Simulation summary

We ran DFT-r2SCAN on the (100) face of tetragonal Cu2 In1 La2 (space group P4/mbm, No. 127) (terminated by a half layer of In, with Cu beneath) and found that its WF is 3.71 eV.
We ran DFT-r2SCAN on the (112) surface of ZrCuSiP (space group P4/nmm) (ending in P over Zr) and found that its WF is 4.43 eV.
We ran DFT-r2SCAN on the (10-11) surface of Ti8C5 (space group R-3m) (ending in 4 Ti over 3 C) and found that its WF is 4.63 eV.
When the (110) face of tetragonal Ba1 Pt4 Si4 (space group I4/m, No. 87) (Si-terminated, with Pt beneath) is calculated with DFT-r2SCAN, the WF is 4.38 eV.